Computed values

According to r2SCAN+rVV10, Cd3Zn7Cl16 in Pm (temperature: 420, phases: crystal) has an AIMD crystal volume at 420 K of 24.98 Å^3/atom.